Computed values

We ran DFT (r2SCAN) on Li2NiFeO4 (No. 2) and found that its theoretical smallest direct band-gap energy E_g,dir is 0.80 eV.

When O3-LiVO2 is calculated with DFT (r2SCAN), the theoretical smallest direct band-gap energy E_g,dir is 0.69 eV.

We ran DFT (r2SCAN) on V2FeB6 (No. 166) and found that its max. atomic moment is 1.98 Bohr magnetons, its saturation magnetisation μ_0M_s is 0.00 T, its absolute DOS spin polarization at E_F is 0.0 % and its ferromagnetic stabilization energy relative to the lowest competing magnetic order is -41 meV per magnetic atom.

We ran hybrid DFT (HSE06) on CrSbO3 (No. 148) and found that its theoretical smallest direct band-gap energy E_g,dir is 4.04 eV.

We ran r2SCAN+rVV10 on ThGeS3 (No. 62) and found that its net spin moment is 0.00 μ_B/atom.

When Zn2InAlO5 (No. 186) is calculated with DFT (r2SCAN), the volume is 11.3 Å³/atom.

We ran r2SCAN+U+rVV10 on Tl2NiCoCl6 (No. 123) and found that its theoretical electronic band gap is 2.58 eV.

When NbRhSb (No. 216) is calculated with DFT (r2SCAN), the centroid of the occupied rhodium d states is -4.21 eV.